DFT results

cubic yttrium(III) oxide, nearest-neighbor Si(Y)–Zr(Y) pair, net charge 0, at the Y lattice position having 6 O atoms 2.25 to 2.33 Å away by r²SCAN (remark: such values missed their lab check) -> O 1s binding energy shift relative to defect-free bulk in the initial-state approximation (single atom 2.0 Å from the defect centre) -0.09 eV, O 1s binding energy shift from the defect-free crystal in the initial-state approximation, for one atom 2.1 Å from the defect centre (lower value of 2 site types at this distance) 0.70 eV, initial-state O 1s core-level binding energy shift relative to the pristine crystal for an atom 2.1 Å from the defect center (higher value of 2 inequivalent site types at that distance) 0.78 eV, O 1s binding energy shift relative to defect-free bulk in the initial-state approximation (single atom 2.2 Å from the defect centre) -0.30 eV, O 1s binding energy shift relative to defect-free bulk in the initial-state approximation (single atom 2.6 Å from the defect centre) 0.75 eV, O 1s binding energy shift relative to defect-free bulk in the initial-state approximation (single atom 3.0 Å from the defect centre) -0.63 eV